{"compound": "ZrPt3Se5Te3", "space_group": "P3m1", "system": "neutral Se vacancy (V_Se) (site 3 of 5), supercell of 36 atoms", "method": "BEEF-vdW", "density of states within about 0.4 eV of the Fermi level [states/eV per atom]": 0.381}